ZrO2:Ce (Pca2₁, Ce on 12.5% of cation sites) ((111) film at +2% biaxial strain, one quasi-random Zr28Ce4O64 cell, uniform polarization reversal through the tetragonal structure) was studied in DFT (r2SCAN) (remark: the same calculation in r2SCAN+rVV10 missed its lab check; probably an upper bound; real films switch at far lower fields), where its Ec,int from the path's maximum slope, forward direction equals 4.6 MV/cm and its Ec,int from the path's maximum slope, backward direction equals 4.3 MV/cm.
polar orthorhombic ZrO2 (space group Pca2_1) with 6.25% of the cations replaced by Sc and 3.12% by W (stress-free, one quasi-random Zr29Sc2WO64 cell, uniform polarization reversal with oxygen crossing the cation planes, through Pbcm) was studied in DFT (PBEsol) (remark: the same calculation in r2SCAN+rVV10 missed its lab check; real films switch at far lower fields), where its Ec,int from the path's maximum slope, forward direction equals 14.7 MV/cm and its Ec,int from the path's maximum slope, backward direction equals 14.6 MV/cm.
Within DFT (r2SCAN), wurtzite GaN with Zn on 16.7% of the cation sites and Zr on 16.7% of the cation sites ((0001) film at -2% biaxial strain, one quasi-random Ga32Zn8Zr8N48 cell, uniform polarization reversal through the layered hexagonal structure) (remark: the same calculation in r2SCAN+rVV10 missed its lab check; real films switch at far lower fields) is found to have an Ec,int from the path's maximum slope, forward direction of 36.8 MV/cm and an Ec,int from the path's maximum slope, backward direction of 36.6 MV/cm.
Within r²SCAN+rVV10, ZrO2:Sn (Pca2₁, Sn on 6.25% of cation sites) ((001) film at 0% biaxial strain, one quasi-random Zr30Sn2O64 cell, uniform polarization reversal with the polar and spacer layers swapping roles) (remark: this method missed its lab check; real films switch at far lower fields) is found to have an Ec,int from the path's maximum slope, forward direction of 9.8 MV/cm and an Ec,int from the path's maximum slope, backward direction of 9.8 MV/cm.
wurtzite Al0.67Sc0.33N co-doped with Zn (8.33% of cation sites) and Si (8.33% of cation sites) (stress-free, one quasi-random Al24Sc16Si4Zn4N48 cell, uniform polarization reversal through the layered hexagonal structure) was studied in DFT (PBEsol) (remark: the same calculation in r2SCAN+rVV10 missed its lab check; real films switch at far lower fields), where its Ec,int from the path's maximum slope, forward direction equals 10.6 MV/cm and its Ec,int from the path's maximum slope, backward direction equals 10.3 MV/cm.
Within r²SCAN+rVV10, polar orthorhombic HfO2 (space group Pca2_1) with 3.12% of the cations replaced by Mg and 6.25% by Ta (stress-free, one quasi-random Hf29Ta2MgO64 cell, uniform polarization reversal with the polar and spacer layers swapping roles) (remark: this method missed its lab check; real films switch at far lower fields) is found to have an Ec,int from the path's maximum slope, forward direction of 14.7 MV/cm and an Ec,int from the path's maximum slope, backward direction of 14.9 MV/cm.
Within r²SCAN+rVV10, oxygen-deficient ferroelectric o-phase HfO2 (Pca2_1), uncompensated, O-site vacancy fraction 3.12% ((111) film at 0% biaxial strain, Hf32O62 cell, uniform polarization reversal with oxygen crossing the cation planes, through Pbcm) (remark: this method missed its lab check; real films switch at far lower fields) is found to have an Ec,int from the path's maximum slope, forward direction of 16.6 MV/cm and an Ec,int from the path's maximum slope, backward direction of 16.7 MV/cm.
Within DFT (LDA), w-AlN with 12.5% of the cation sites occupied by Mg and 12.5% by Zr (dopants in fully substituted c-axis columns) (stress-free, Al36Mg6Zr6N48 cell, uniform polarization reversal through the layered hexagonal structure) (remark: the same calculation in r2SCAN+rVV10 missed its lab check; real films switch at far lower fields) is found to have an Ec,int from the path's maximum slope, forward direction of 18.2 MV/cm and an Ec,int from the path's maximum slope, backward direction of 17.5 MV/cm.
Within DFT (LDA), wurtzite AlN co-doped with Sr (25% of cation sites) and Hf (25% of cation sites) (stress-free, one quasi-random Al24Sr12Hf12N48 cell, uniform polarization reversal through the layered hexagonal structure) (remark: the same calculation in r2SCAN+rVV10 missed its lab check; real films switch at far lower fields) is found to have an Ec,int from the path's maximum slope, forward direction of 24.7 MV/cm and an Ec,int from the path's maximum slope, backward direction of 15.5 MV/cm.
wurtzite AlN co-doped with Zn (16.7% of cation sites) and Zr (16.7% of cation sites) ((0001) film at -2% biaxial strain, one quasi-random Al32Zn8Zr8N48 cell, uniform polarization reversal through the layered hexagonal structure) was studied in DFT (LDA) (remark: the same calculation in r2SCAN+rVV10 missed its lab check; real films switch at far lower fields), where its Ec,int from the path's maximum slope, forward direction equals 35.0 MV/cm and its Ec,int from the path's maximum slope, backward direction equals 34.9 MV/cm.
Within r²SCAN+rVV10, ZrO2:In (Pca2₁, 6.25% cation-site substitution, 1.56% of O sites vacant for charge balance) ((001) film at 0% biaxial strain, one quasi-random Zr30In2O63 cell, uniform polarization reversal with oxygen crossing the cation planes, through Pbcm) (remark: this method missed its lab check; real films switch at far lower fields) is found to have an Ec,int from the path's maximum slope, forward direction of 16.6 MV/cm and an Ec,int from the path's maximum slope, backward direction of 14.5 MV/cm.
Within r²SCAN+rVV10, Hf0.5Zr0.5O2:Ti (Pca2₁, Ti on 12.5% of cation sites) ((111) film at -2% biaxial strain, one quasi-random Hf14Zr14Ti4O64 cell, uniform polarization reversal with the polar and spacer layers swapping roles) (remark: this method missed its lab check; real films switch at far lower fields) is found to have an Ec,int from the path's maximum slope, forward direction of 9.6 MV/cm and an Ec,int from the path's maximum slope, backward direction of 9.9 MV/cm.
polar orthorhombic ZrO2 (space group Pca2_1) with 3.12% of the cations replaced by Ge and 3.12% by Ti (stress-free, one quasi-random Zr30GeTiO64 cell, uniform polarization reversal with oxygen crossing the cation planes, through Pbcm) was studied in DFT (PBEsol) (remark: the same calculation in r2SCAN+rVV10 missed its lab check; real films switch at far lower fields), where its Ec,int from the path's maximum slope, forward direction equals 14.6 MV/cm and its Ec,int from the path's maximum slope, backward direction equals 14.6 MV/cm.
Hf0.5Zr0.5O2:Tb (Pca2₁, 6.25% cation-site substitution, 1.56% of O sites vacant for charge balance) (stress-free, one quasi-random Hf15Zr15Tb2O63 cell, uniform polarization reversal with oxygen crossing the cation planes, through Pbcm) was studied in DFT (LDA) (remark: the same calculation in r2SCAN+rVV10 missed its lab check; real films switch at far lower fields), where its Ec,int from the path's maximum slope, forward direction equals 17.8 MV/cm and its Ec,int from the path's maximum slope, backward direction equals 16.7 MV/cm.
polar orthorhombic (Pca21) ZrO2 with Ga on 3.12% of the cation sites and V on 3.12% of the cation sites (stress-free, one quasi-random Zr30GaVO64 cell, uniform polarization reversal with the polar and spacer layers swapping roles) was studied in DFT (LDA) (remark: the same calculation in r2SCAN+rVV10 missed its lab check; real films switch at far lower fields), where its Ec,int from the path's maximum slope, forward direction equals 6.7 MV/cm and its Ec,int from the path's maximum slope, backward direction equals 6.2 MV/cm.
Within DFT (PBEsol), polar orthorhombic (Pca21) Hf0.5Zr0.5O2 with uncompensated vacancies on 1.56% of the O sites ((111) film at 0% biaxial strain, one quasi-random Hf16Zr16O63 cell, uniform polarization reversal with oxygen crossing the cation planes, through Pbcm) (remark: the same calculation in r2SCAN+rVV10 missed its lab check; real films switch at far lower fields) is found to have an Ec,int from the path's maximum slope, forward direction of 15.7 MV/cm and an Ec,int from the path's maximum slope, backward direction of 16.2 MV/cm.
Within DFT (r2SCAN), polar orthorhombic Hf0.5Zr0.5O2 (space group Pca2_1) with 3.12% of the cations replaced by Sr and 3.12% by W (stress-free, one quasi-random Hf15Zr15SrWO64 cell, uniform polarization reversal with oxygen crossing the cation planes, through Pbcm) (remark: the same calculation in r2SCAN+rVV10 missed its lab check; real films switch at far lower fields) is found to have an Ec,int from the path's maximum slope, forward direction of 16.9 MV/cm and an Ec,int from the path's maximum slope, backward direction of 18.2 MV/cm.
wurtzite AlN co-doped with Zn (8.33% of cation sites) and Zr (8.33% of cation sites) ((0001) film at +2% biaxial strain, one quasi-random Al40Zn4Zr4N48 cell, uniform polarization reversal through the layered hexagonal structure) was studied in DFT (PBEsol) (remark: the same calculation in r2SCAN+rVV10 missed its lab check; real films switch at far lower fields), where its Ec,int from the path's maximum slope, forward direction equals 19.9 MV/cm and its Ec,int from the path's maximum slope, backward direction equals 20.2 MV/cm.
wurtzite AlN with Li on 8.33% of the cation sites and P on 8.33% of the cation sites (stress-free, one quasi-random Al40Li4P4N48 cell, uniform polarization reversal through the layered hexagonal structure) was studied in DFT (PBEsol) (remark: the same calculation in r2SCAN+rVV10 missed its lab check; real films switch at far lower fields), where its Ec,int from the path's maximum slope, forward direction equals 19.6 MV/cm and its Ec,int from the path's maximum slope, backward direction equals 19.0 MV/cm.
HfO2:Ca (Pca2₁, 6.25% cation-site substitution, 3.12% of O sites vacant for charge balance) ((001) film at 0% biaxial strain, one quasi-random Hf30Ca2O62 cell, uniform polarization reversal with the polar and spacer layers swapping roles) was studied in r²SCAN+rVV10 (remark: this method missed its lab check; real films switch at far lower fields), where its Ec,int from the path's maximum slope, forward direction equals 11.0 MV/cm and its Ec,int from the path's maximum slope, backward direction equals 6.1 MV/cm.
Within DFT (LDA), Hf0.5Zr0.5O2:Sr (Pca2₁, 3.12% cation-site substitution, 1.56% of O sites vacant for charge balance) ((001) film at +3% biaxial strain, one quasi-random Zr16Hf15SrO63 cell, uniform polarization reversal with oxygen crossing the cation planes, through Pbcm) (remark: the same calculation in r2SCAN+rVV10 missed its lab check; real films switch at far lower fields) is found to have an Ec,int from the path's maximum slope, forward direction of 15.3 MV/cm and an Ec,int from the path's maximum slope, backward direction of 15.3 MV/cm.
Within DFT (r2SCAN), polar Pca2₁ HfO2 with anion-site N at 3.12% and charge-compensating O vacancies at 1.56% of the O sites ((111) film at +2% biaxial strain, Hf32O61N2 cell, uniform polarization reversal with the polar and spacer layers swapping roles) (remark: the same calculation in r2SCAN+rVV10 missed its lab check; another path to the same state is lower; real films switch at far lower fields) is found to have an Ec,int from the path's maximum slope, forward direction of 11.7 MV/cm and an Ec,int from the path's maximum slope, backward direction of 11.1 MV/cm.
Within r²SCAN+rVV10, polar orthorhombic (Pca21) HfO2 with Gd on 12.5% of the cation sites and F on 6.25% of the anion sites (stress-free, one quasi-random Hf28Gd4O60F4 cell, uniform polarization reversal with oxygen crossing the cation planes, through Pbcm) (remark: this method missed its lab check; real films switch at far lower fields) is found to have an Ec,int from the path's maximum slope, forward direction of 16.6 MV/cm and an Ec,int from the path's maximum slope, backward direction of 16.0 MV/cm.
Hf0.5Zr0.5O2:Ba (Pca2₁, 3.12% cation-site substitution, 1.56% of O sites vacant for charge balance) ((111) film at 0% biaxial strain, one quasi-random Zr16Hf15BaO63 cell, uniform polarization reversal with the polar and spacer layers swapping roles) was studied in r²SCAN+rVV10 (remark: this method missed its lab check; real films switch at far lower fields), where its Ec,int from the path's maximum slope, forward direction equals 12.2 MV/cm and its Ec,int from the path's maximum slope, backward direction equals 10.2 MV/cm.